Computed values

According to r²SCAN+rVV10, an inhibitor layer of tris(dimethylamino)(methyl)silane (bound by SiMe(NMe2)3 + H* → SiC5H15N2* + C2H7N) on SiOCH, modeled as methylated amorphous SiO2 with 2.8 Si-CH3 and 1.4 OH per nm² (surface cell area 1.45 nm²) (remark: this method missed its lab check on layers' densities and losses; another form might fill its gaps; one patch of a glass that a learned potential made; the slab may have a lower form) has a coverage at saturation, defined by site exhaustion or by further molecules gaining over 0.5 eV less than the first of 0.7 molecules per nm².

At the HSE06 level, a pair made of an O-site vacancy and N replacing O in InGaZnO4 (P2/m) (Ga and Zn ordered in rows, charge 0, spin 1/2, on the O site with 2 Ga and 2 Zn at a mean 1.99 Å and the O site with 2 Ga and 2 Zn at a mean 2.03 Å, about C1 symmetry, nucleus: In with 6 O at 2.15 to 2.23 Å, 3.64 Å from the atom with the most spin) (remark: this charge is never the stable one; the isotropic part lacks core polarization) shows a smallest-magnitude principal value of the ¹¹⁵In hyperfine tensor of 76.9 MHz, an A(¹¹⁵In) principal value (second largest in magnitude) of 77.3 MHz and a ¹¹⁵In HFC tensor principal value of greatest magnitude of 83.5 MHz.